Task: estimate the HSE06 result for Li_Zn in Sc2Rh4ZnSn intermetallic (R-3m) (sublattice concentration 1/4).
Answer: D(E) averaged from about 0.4 eV below to about 0.4 eV above EF 0.148 states/eV per atom

Task: estimate the rev-vdW-DF2 result for Zr4TeSSe6 (Pm).
Answer: mean atomic volume 26.1 A^3/atom

Task: estimate the HSE06 result for the (10-11) facet of W7Ni6 intermetallic (R-3m) (4.1 Å thick) (remark: doubtful: it includes the strain energy of another functional's geometry).
Answer: surface energy γ 3.18 J m⁻²

Q: What does TM give for Sb_Ta (next to 6 N) in Nb4Ta2CN5 (Pmm2) (sublattice concentration 1/8) (remark: doubtful: it includes the strain energy of another functional's geometry)?
A: The substitutional energy is 5.15 eV.

Task: estimate the r2SCAN result for Ag_Sr in orthorhombic strontium stannate (Pnma) (sublattice concentration 1/8).
Answer: lattice parameter along the a axis 5.722 angstrom, b-axis length 8.060 angstrom, cell parameter along the c axis 5.706 angstrom, mean dopant–neighbour distance over the 8 closest atoms 2.726 angstrom and atomic volume change ΔΩ/Ω0 -0.745 %

Q: What does DD-r²SCANH give for V_Se[0] (site 1 of 2) in Zn4SSe3 (I-42m) (supercell size: 32 atoms)?
A: The computed largest spacing between adjacent energy levels near the Fermi level is 2.755 eV and the computed electronic gap between occupied and empty levels is 2.755 eV.

Task: estimate the MS-B86bl result for NbW2 intermetallic (P-3m1).
Answer: D(E) averaged from about 0.2 eV below to about 0.2 eV above EF 0.428 states/eV per atom

Task: estimate the mBEEF result for the palladium gold tin arsenide Pd3Au2SnAs2 (Cm) (remark: doubtful: it includes the strain energy of another functional's geometry).
Answer: formation enthalpy -0.28 eV per atom

Q: What does HSE06 give for Fe_Ru in barium ruthenate (P63mc) (16.7% Fe doping) (remark: doubtful: the run may have ended in a false, metastable or unconverged electronic or spin state)?
A: The largest on-site spin moment is 1.887 μB.

Task: estimate the r²SCAN+rVV10 result for Hf_Ni in B2 nickel monoaluminide (sublattice concentration 1/16).
Answer: substitutional energy 3.06 eV

Q: What does MACE-MPA-0 (machine-learned potential) give for Co2AuAgSn4 intermetallic (C2/m)?
A: The shear modulus (VRH average) is 36.07 GPa, the Young's modulus (Voigt–Reuss–Hill average) is 95.11 GPa, the Γ-point frequency of the computational cell's topmost phonon branch is 204.0 cm-1, the ν (Hill average) is 0.318, the longitudinal wave speed cL in a polycrystal is 3.805 km s⁻¹ and the polycrystalline transverse sound velocity is 1.964 km s⁻¹.

Q: What does HSE06 give for the (001) facet of lithium oxide (P42/mnm) (9.2 Å thick)?
A: The EA is 1.37 eV.

Q: What does PBEsol give for the (11-20) facet of francium yttrium oxide FrYO2 (P63/mmc) (7.1 Å thick)?
A: The EA is 1.17 eV.

Q: What does WC give for the (010) facet of Mg3Ag2Ga9 intermetallic (C2/m) (9.6 Å thick) (remark: doubtful)?
A: The D(E) averaged from about 0.2 eV below to about 0.2 eV above EF is 0.402 states/eV per atom.

Task: estimate the HISS+SOC result for a slab cut parallel to the (100) plane of Ta2WMo6 intermetallic (film thickness ~12 Å, plane indexed on the ordered lattice, Nb replacing the outermost Mo atoms).
Answer: D(E) averaged from about 0.2 eV below to about 0.2 eV above EF 0.401 states/eV per atom

Q: What does HSE06+D3(BJ) give for Mo3WTe8 (Pm) (remark: doubtful: the cell's symmetry or starting geometry may have kept it from a lower structure)?
A: The formation energy referenced to the P21/m phases of MoTe2 and WTe2 is -0.141 meV atom⁻¹.

Q: What does WC give for Bi_Te (site 1 of 2) in barium indium telluride BaIn2Te4 (Cccm) (sublattice concentration 1/16)?
A: The total spin magnetic moment of the cell is 1 μB and the largest on-site spin moment is 0.663 μB.

Q: What does HSE06 give for the gold tantalum sulfide Au3TaS4 (P-43m)?
A: The theoretical density is 7.051 g/cm³, the mean nearest-neighbour distance is 2.402 angstrom, the lattice parameter along the a axis is 5.963 angstrom and the average nearest-neighbor distance around S (CN = 4) is 2.467 angstrom.

Task: estimate the PBEsol result for TiSi2C3 (Imm2).
Answer: computed largest spacing between adjacent energy levels near the Fermi level 0.928 eV and computed electronic gap between occupied and empty levels 0.928 eV

Q: What does PBEsol give for N_i[0] in lithium hexafluorohafnate (P-31m) (27-site supercell, all Δμ = 0 relative to the elemental phases)?
A: The defect formation enthalpy ΔHf is 6.10 eV.

Q: What does PBEsol give for C substituting for N (next to 6 In) in YIn3N4 (Pm-3m) (12.5% C)?
A: The D(E) averaged from about 0.4 eV below to about 0.4 eV above EF is 0.346 states/eV per atom.

Q: What does PBEsol give for AgAuCu2F12 (C2)?
A: The mean atomic volume is 12.3 A^3/atom.

Q: What does HSE06 give for the (10-10) facet of CmCl3 (P63/m) (19.1 Å thick)?
A: The computed band gap is 5.32 eV.

Q: What does GAM give for Y_In in rocksalt indium phosphide (Fm-3m) (sublattice concentration 1/16) (remark: doubtful)?
A: The substitutional energy is -2.26 eV.